crystal  symmetry  case  functional  result
Mo₆NbW₃  P2₁/m, monoclinic  (010) slab, 8.9 Å slab  SevenNet-l3i5 (machine-learned potential)  surface energy 2.77 J m⁻²
As₃BIn₂  P3m1, trigonal  Vac_As⁰ defect (site 5 of 6), cell size N_atoms = 48  r²SCAN+D3(BJ)-ATM  theoretical HOMO-LUMO energy gap ΔEHL 0.000 eV
geikielite (MgO₃Ti)  -  Ge_O defect, site fraction 1/24  HSE06 hybrid DFT  a-axis lattice constant 5.125 Å; unit-cell parameter c 14.14 Å; atomic volume change ΔΩ/Ω0 5.806 %
Al₂AsGaN₂  P1, triclinic  -  r2SCAN meta-GGA  a-axis lattice constant 3.393 Å; lattice parameter b 5.568 Å; unit-cell parameter c 9.208 Å